{"compound": "OH-terminated amorphous HfO₂ (6.7 OH nm⁻²)", "system": "reaction HfCl4 → HfCl3* + Cl* at a full inhibitor layer of CF3C2H4SH (bound by CF3C2H4SH + OH* → C3H4SF3* + H2O; 3.3 per nm²), A = 1.19 nm² per cell", "method": "rev-vdW-DF2//r2SCAN+rVV10", "remark": "not checked against measurements; one patch of a glass that a learned potential made", "adsorbed-product state energy with respect to the isolated reactants [eV]": -0.37}